Computed values

r²SCAN predicts that TaCrP in P4/nmm, tetragonal has a colour CIELAB (L*) of 81, a colour CIELAB (a*) of -3, a colour CIELAB (b*) of -1 and a colour CIELAB (C*) of 3. r²SCAN predicts that CaPtAuAl5 in Imm2, orthorhombic has a colour CIELAB (L*) of 81, a colour CIELAB (a*) of -3, a colour CIELAB (b*) of -1 and a colour CIELAB (C*) of 3. r2SCAN+rVV10 predicts that Y2AsTe in P6_3/mmc, hexagonal has a colour CIELAB (L*) of 64, a colour CIELAB (a*) of 1, a colour CIELAB (b*) of 4 and a colour CIELAB (C*) of 5. r²SCAN gives NiAs-type CrSb a colour CIELAB (L*) of 76, a colour CIELAB (a*) of -2, a colour CIELAB (b*) of 2 and a colour CIELAB (C*) of 3. r²SCAN gives Yb5Au3 in I4/mcm, tetragonal a colour CIELAB (L*) of 83, a colour CIELAB (a*) of -1, a colour CIELAB (b*) of 0.00 and a colour CIELAB (C*) of 1. r²SCAN predicts that RuZn4 in I4/m, tetragonal has a colour CIELAB (L*) of 78, a colour CIELAB (a*) of -1, a colour CIELAB (b*) of 2 and a colour CIELAB (C*) of 2. r²SCAN predicts that Ag2BiSbSe4 in I-4m2, tetragonal has a colour CIELAB (L*) of 80, a colour CIELAB (a*) of 2, a colour CIELAB (b*) of -4 and a colour CIELAB (C*) of 4. r²SCAN predicts that VCoGa in P6_3/mmc, hexagonal has a colour CIELAB (L*) of 82, a colour CIELAB (a*) of 2, a colour CIELAB (b*) of 11 and a colour CIELAB (C*) of 11. r²SCAN predicts that CaZr4S8 in R-3m, rhombohedral has a colour CIELAB (L*) of 57, a colour CIELAB (a*) of -5, a colour CIELAB (b*) of -13 and a colour CIELAB (C*) of 14. r²SCAN predicts that Ti2FeGa in P4/mmm, tetragonal has a colour CIELAB (L*) of 77, a colour CIELAB (a*) of 0.00, a colour CIELAB (b*) of 1 and a colour CIELAB (C*) of 1. r²SCAN gives SrMgPt2Ga in I-4m2, tetragonal a colour CIELAB (L*) of 79, a colour CIELAB (a*) of 2, a colour CIELAB (b*) of 9 and a colour CIELAB (C*) of 9. r²SCAN gives BaMg9Ag3 in C2/m a colour CIELAB (L*) of 89, a colour CIELAB (a*) of -1, a colour CIELAB (b*) of 1 and a colour CIELAB (C*) of 1.